Calculated properties

With HSE06, we obtain for the (010) surface of N4 Na2 O12 Pd1 (P21/c) (top layer half a layer of O, then N, 2 O, half a layer of O, O, N, Na, O, Pd, O, Na, N, O, 2 O, 2 O, N, N, 2 O, 2 O and O, from the bulk band edges) an electron affinity χ of 4.68 eV.

Calculations on Cu1 Li1 Se2 Tl2 (Ibam) with r2SCAN+rVV10 yield an exfoliation energy per unit area of 25.8 meV/Å², an exfoliation energy E_exf of 72 meV/atom and an ionisation energy of the monolayer of 3.69 eV.

With r2SCAN with HSE06 band edges, we obtain for substitutional Ge on the As site in As1 Au1 O4 (C2/c) (remark: further charges may be stable) a charge-state transition level (1-/0) referenced to the VBM of 1.51 eV and a charge-state transition level (1-/0) under the CBM of 2.21 eV.

Calculations on the (110) surface of La2Ir3Ge5 (Ibam) (ending in Ge over 2 Ir) with r2SCAN yield a WF of 4.52 eV.

Calculations on the (010) surface of K1 P1 S4 Sr1 (Pnma) (top layer half a layer of S, then KSrPS2, from the bulk band edges) with r2SCAN+rVV10 yield an ionization potential (IP) of 6.02 eV.

With r2SCAN+rVV10 with HSE06 band edges, we obtain for substitutional Sb on the Sn site in As1 Cd2 P3 Sn2 (C2) (under the most favorable growth conditions for the defect) a formation energy E_f of the defect with charge +1 for a Fermi level at the top of the valence band of 0.32 eV and a formation energy E_f of the defect with charge 0 for a Fermi level at the top of the valence band of 1.28 eV.

Calculations on the (101) surface of Cu1 Ho1 S2 (Pnma) (top layer S, then Cu, from the bulk band edges) with HSE06 (remark: 4f levels left out) yield an ionization potential (IP) of 6.11 eV.

With r2SCAN+rVV10 with HSE06 band edges, we obtain for Sn on Ga's site in GaPoBr (P21/c) a charge-state transition level (0/1+) referenced to the VBM of 1.18 eV, a charge-state transition level (0/1+) under the CBM of 1.01 eV, a charge-state transition level (1-/0) referenced to the VBM of 1.48 eV and a charge-state transition level (1-/0) under the CBM of 0.72 eV.